DFT results

DFT (PBEsol) predicts that monoclinic Ag2F7NaTi (space group #8) (remark: doubtful: the cell and its end members may not have kept one structure) has a formation energy referenced to the R3m phases of Ag3TiF7 and Na3TiF7 of 4.589 meV atom⁻¹. DFT (PBEsol) predicts that monoclinic AgF7Na2Ti (space group #8) (remark: doubtful: the cell and its end members may not have kept one structure) has a formation energy referenced to the R3m phases of Ag3TiF7 and Na3TiF7 of 9.186 meV atom⁻¹.